| Crystal | Space group | Functional | G [GPa] | Young's modulus (Y) [GPa] | Poisson's ratio ν | Mass per unit volume [g/cm^3] | Bulk modulus B [GPa] | A^U |
|---|---|---|---|---|---|---|---|---|
| cubic LiGaRh<sub>4</sub>O<sub>8</sub> | F-43m, cubic | DFT-r2SCAN | 63.0 | 169 | 0.34 | 6.73 | 174 | 0.00 |
| Co2RhAl3 | P4/mmm | DFT-r2SCAN | 126 | 311 | 0.23 | 6.95 | 193 | 0.14 |